Computed values

r2SCAN+rVV10 predicts that TlScP$_{2}$S$_{7}$ (C2) has an average QTAIM charge of Tl of 0.75 e, an average QTAIM charge of Sc of 1.87 e, an average QTAIM charge of P of 1.65 e and an average QTAIM charge of S of -0.84 e. r²SCAN predicts that CoCu (R-3m) has an average QTAIM charge of Co of 0.01 e and an average QTAIM charge of Cu of -0.01 e. r2SCAN+rVV10 predicts that CsKAgP (P2$_{1}$/m) has an average QTAIM charge of Cs of 0.68 e, an average QTAIM charge of K of 0.76 e, an average QTAIM charge of Ag of -0.18 e and an average QTAIM charge of P of -1.26 e. r²SCAN predicts that ScTi2N (Cmmm) has an average QTAIM charge of Sc of 1.31 e, an average QTAIM charge of Ti of 0.34 e and an average QTAIM charge of N of -2.00 e. r²SCAN predicts that Ca$_{3}$Ga$_{3}$Ge$_{3}$O$_{14}$ (P321) has an average QTAIM charge of Ca of 1.66 e, an average QTAIM charge of Ga of 1.97 e, an average QTAIM charge of Ge of 2.45 e and an average QTAIM charge of O of -1.30 e. r²SCAN predicts that LiSi$_{2}$BO$_{6}$ (Ibam) has an average QTAIM charge of Li of 0.91 e, an average QTAIM charge of Si of 3.36 e, an average QTAIM charge of B of 2.47 e and an average QTAIM charge of O of -1.68 e. r2SCAN+rVV10 predicts that RbI$_{2}$ (I4/mmm) has an average QTAIM charge of Rb of 0.83 e and an average QTAIM charge of I of -0.42 e. r²SCAN gives Cr$_{2}$S$_{3}$ (R-3c) an average QTAIM charge of Cr of 1.41 e and an average QTAIM charge of S of -0.94 e. r²SCAN predicts that Sr$_{2}$MgRuO$_{6}$ (C2/m) has an average QTAIM charge of Sr of 1.64 e, an average QTAIM charge of Mg of 1.76 e, an average QTAIM charge of Ru of 2.26 e and an average QTAIM charge of O of -1.22 e. r²SCAN predicts that Hf$_{2}$RuIr (Cmcm) has an average QTAIM charge of Hf of 1.68 e, an average QTAIM charge of Ru of -1.34 e and an average QTAIM charge of Ir of -2.01 e. r2SCAN+rVV10 gives C$_{14}$H$_{11}$ClN$_{2}$OS (P-1) an average QTAIM charge of C of 0.17 e, an average QTAIM charge of H of 0.15 e, an average QTAIM charge of O of -1.22 e, an average QTAIM charge of N of -1.32 e, an average QTAIM charge of S of 0.06 e and an average QTAIM charge of Cl of -0.27 e. r2SCAN+rVV10 gives Na3Ba3SbAs2 (P-62m) an average QTAIM charge of Na of 0.77 e, an average QTAIM charge of Ba of 1.24 e, an average QTAIM charge of Sb of -2.07 e and an average QTAIM charge of As of -1.99 e. r²SCAN predicts that SrHf$_{3}$N$_{4}$ (P6$_{3}$/mmc) has an average QTAIM charge of Sr of 1.32 e, an average QTAIM charge of Hf of 2.16 e and an average QTAIM charge of N of -1.95 e. r²SCAN predicts that Pd7Pt (Fm-3m) has an average QTAIM charge of Pd of 0.03 e and an average QTAIM charge of Pt of -0.24 e. r²SCAN gives Sc$_{6}$Ni$_{16}$Al$_{7}$ (Fm-3m) an average QTAIM charge of Sc of 1.56 e, an average QTAIM charge of Ni of -1.32 e and an average QTAIM charge of Al of 1.69 e. r2SCAN+rVV10 predicts that C$_{13}$H$_{18}$N$_{2}$O$_{4}$ (P-1) has an average QTAIM charge of C of 0.32 e, an average QTAIM charge of H of 0.06 e, an average QTAIM charge of O of -1.20 e and an average QTAIM charge of N of -0.24 e. r2SCAN+rVV10 predicts that Tl$_{2}$Y$_{2}$HfSe$_{6}$ (C2/m) has an average QTAIM charge of Tl of 0.61 e, an average QTAIM charge of Y of 1.95 e, an average QTAIM charge of Hf of 2.12 e and an average QTAIM charge of Se of -1.20 e. r2SCAN+U predicts that Bi$_{2}$NiO$_{6}$ (Pnnm) has an average QTAIM charge of Bi of 2.58 e, an average QTAIM charge of Ni of 1.39 e and an average QTAIM charge of O of -1.09 e. r2SCAN+rVV10 gives Cs$_{2}$OsCl$_{4}$F$_{2}$ (I4/mmm) an average QTAIM charge of Cs of 0.89 e, an average QTAIM charge of Os of 1.82 e, an average QTAIM charge of Cl of -0.57 e and an average QTAIM charge of F of -0.66 e. r²SCAN predicts that Pb$_{2}$NbO$_{2}$(SeO$_{3}$)$_{2}$Cl (P2$_{1}$) has an average QTAIM charge of Pb of 1.49 e, an average QTAIM charge of Nb of 2.85 e, an average QTAIM charge of Se of 2.06 e, an average QTAIM charge of Cl of -0.70 e and an average QTAIM charge of O of -1.16 e. r²SCAN predicts that Rb$_{2}$TlZrOF$_{5}$ (I4mm) has an average QTAIM charge of Rb of 0.91 e, an average QTAIM charge of Tl of 0.85 e, an average QTAIM charge of Zr of 2.73 e, an average QTAIM charge of O of -1.30 e and an average QTAIM charge of F of -0.82 e. r²SCAN gives V$_{5}$Zn (Cmmm) an average QTAIM charge of V of 0.17 e and an average QTAIM charge of Zn of -0.84 e. r²SCAN predicts that ZrIr$_{2}$In$_{7}$ (I4/mmm) has an average QTAIM charge of Zr of 1.20 e, an average QTAIM charge of Ir of -1.36 e and an average QTAIM charge of In of 0.22 e. r²SCAN gives Cr$_{5}$CoIr$_{6}$ (Immm) an average QTAIM charge of Cr of 0.97 e, an average QTAIM charge of Co of 0.36 e and an average QTAIM charge of Ir of -0.87 e.